Simulation summary

Compound	Space group	Case	Method	Volume per atom [Å³ per atom]
BaMgGaSn2	I-4m2	-	r2SCAN	28.6
HfTe	P-6m2	at 2 GPa	PBEsol	22.3